Computed values

## FeCo4 (P-6m2)
DFT (PBEsol) results
D(E) averaged from about 0.4 eV below to about 0.4 eV above EF: 1.332 states/eV per atom
electron spin polarization in an energy window around EF: -8.75 %
maximum local spin moment: 1.617 μ_B

## Ta4N5 (I4/m)
rMS-RPBEl results
D(E) averaged from about 0.4 eV below to about 0.4 eV above EF: 0.193 states/eV per atom

## Ti15AgC16 (Im-3m)
HSEsol results
D(E) averaged from about 0.4 eV below to about 0.4 eV above EF: 0.138 states/eV per atom

## Ti2Ir2Au (P4/mbm)
DFT (PBEsol) results
D(E) averaged from about 0.4 eV below to about 0.4 eV above EF: 0.605 states/eV per atom